Simulation summary

formula, space group, functional, electron eff. mass (12° off the (100) normal) [m_e], effective electron mass in the b direction [m_e], m_e* (12° from [001]) [m_e]
LiCm(CO3)2, "C2/c, monoclinic", r²SCAN, 13, 16, 20